Calculated properties

Formula, Space group, Case, Method, Remark, Result, experiment
triclinic Cs3CuF6, P-1, -, r2SCAN+D4, -, calculated widest gap near the Fermi level 4.266 eV; calculated gap between filled and empty levels 2.039 eV, -
orthorhombic gadolinium aluminate, -, "cadmium atom occupying an aluminum lattice site, 1/8 substitution", DFT (r2SCAN), -, substitution energy 8.54 eV, -
trigonal Al2Au2BaMg, P-3m1, "lanthanum atom occupying a barium lattice site, 1/9 substitution", DFT (r2SCAN), doubtful, substitution energy -0.14 eV, -
TiNb2Ge2, P4/mbm, -, WC, -, density of states within about 0.4 eV of the Fermi level 0.431 states/eV per atom, -
cubic CsN2V, Fd-3m, -, hybrid DFT (HSE06), -, formation energy -0.84 eV/atom, -
InSn, I41/amd, "(110) surface, 3.4 Å film", DFT-LDA, doubtful: it includes the strain energy of another functional's geometry, surface energy 0.64 J/m2, -
Ti2Sn, P63/mmc, -, r2SCAN+SOC, -, density of states within about 0.4 eV of the Fermi level 0.774 states/eV per atom, -
monoclinic Al2As5Ga4P, Pm, "neutral aluminum-site vacancy (site 2 of 2), 24-site supercell", TASK, "doubtful: the moment doesn't fit the electron count, so bands are partly filled on this k-mesh", net spin moment of the cell 0.840 μB; largest spin moment on one atom 0.165 μB, -
trigonal IrLiMnO6(11-20) surface, P312, 10.0 Å thick layer, HISS, doubtful: this k-mesh is coarse for a metal, ionization potential 8.50 eV, -
monoclinic CdPb5S6(010) surface, C2/m, 12.3 Å thick layer, DFT-LDA, -, electron affinity 3.66 eV, -
monoclinic O4TiV(001) surface, C2/m, 12.3 Å thick layer, DFT (r2SCAN), -, largest spin moment on one atom 0.769 μB, -
MgS2, Pa-3, "(001) surface, 12.1 Å film", mTASK, -, ionization potential 5.81 eV, -
hexagonal B6HfV2, P6/mmm, -, DFT (r2SCAN), -, lattice constant a 5.264 Å; lattice constant c 3.205 Å; density 7.454 g/cm³; mean distance to the nearest neighbour 1.923 Å; shortest distance between two atoms 1.697 Å, -
orthorhombic silicon disulfide, -, "tungsten atom occupying a silicon lattice site, 1/16 substitution", hybrid DFT (HSE06), -, calculated widest gap near the Fermi level 1.559 eV; calculated gap between filled and empty levels 1.511 eV, -
CaRhFeP2, F222, -, DFT (PBEsol), -, density of states within about 0.4 eV of the Fermi level 0.541 states/eV per atom, -
Rh2NiAl, Fm-3m, "Pt substituting for Ni, 1 in 8", DFT (PBEsol), -, lattice constant a 5.910 Å; mean distance from the doped site to its 8 nearest neighbours 2.633 Å; change in volume per atom 1.480 %, -
triclinic ordered HgTe0.5S0.5, P1, -, DFT (r2SCAN), doubtful: it includes the strain energy of another functional's geometry, energy of mixing from HgTe and HgS in the P3221 structure 31.37 meV/atom, -
trigonal Ta3W8Zr, P3m1, -, PET-OMat-S (machine-learned potential), -, bulk modulus 225 GPa, -
monoclinic AlLiP2S6, C2/c, "ultrathin sheet, 1-layer slab", mBEEF, -, ionization potential 7.05 eV, -
monoclinic Ag7Al5Y, C2, "neutral silver-on-aluminum antisite defect (site 2 of 3), 26-site supercell", DFT (r2SCAN), -, mean outward shift of the defect site's first shell of neighbours 0.038 Å; largest shift of a host atom 0.145 Å, -
tetragonal Ge2Sn, I-4m2, "antimony atom occupying a germanium lattice site (next to 4 Sn), 1/20 substitution", hybrid DFT (HSE06), -, density of states within about 0.4 eV of the Fermi level 0.146 states/eV per atom, -
LaCu3Ge2, P63/mmc, -, vdW-DF3-opt1, doubtful: it includes the strain energy of another functional's geometry, formation energy -0.38 eV/atom, -
rhombohedral CuS2 (copper disulfide), R-3m, "neutral copper-on-sulfur antisite defect, Cu-rich environment, 24 atoms per supercell", hybrid DFT (HSE06), doubtful: it includes the strain energy of another functional's geometry, formation energy 0.51 eV, -
monoclinic GePb3Se2Sn4Te6, Pm, -, PBE0, doubtful: it includes the strain energy of another functional's geometry, energy of mixing from Sn2Ge2SeTe3 and Sn2Pb2SeTe3 in the R3m structure 1.757 meV/atom, -
orthorhombic As2Ga3P(110) surface, Cmc21, 11.6 Å thick layer, HSE12, -, calculated smallest direct gap 2.427 eV, -
orthorhombic LaN2OTa, Pmc21, -, hybrid DFT (HSE06), -, calculated widest gap near the Fermi level 2.080 eV; calculated gap between filled and empty levels 2.080 eV, "LaN2OTa (perovskite): optical gap = 2.0 eV (powder, from absorption onset wavelength, diffuse reflectance)"
orthorhombic ordered Hg0.6Zn0.4Te, F222, -, hybrid DFT (HSE06), -, calculated widest gap near the Fermi level 0.648 eV; calculated gap between filled and empty levels 0.648 eV, -
orthorhombic BaO2 (barium peroxide), Cmce, "neutral barium-site vacancy (site 1 of 2), 24-site supercell", AM05, -, net spin moment of the cell 2 μB; largest spin moment on one atom 0.280 μB, -
orthorhombic Cr2O4Ti, Fddd, "neutral native oxygen interstitial, 28-atom host supercell, chemical potentials taken from the elemental phases", DFT-LDA, doubtful: it includes the strain energy of another functional's geometry, formation energy -3.29 eV, -
tetragonal Cr3V2, I4/mmm, "neutral vanadium-on-chromium antisite defect (14-fold site), V-rich environment, 25 atoms per supercell", SCAN, doubtful: it includes the strain energy of another functional's geometry, formation energy -0.10 eV, -
tetragonal InNi5Te, P4/mmm, -, WC, -, density of states within about 0.4 eV of the Fermi level 0.643 states/eV per atom, -
Sc6MnAs2, P-62m, "(10-10) surface, 12.5 Å film", DFT (PBEsol), -, surface energy 1.20 J/m2, -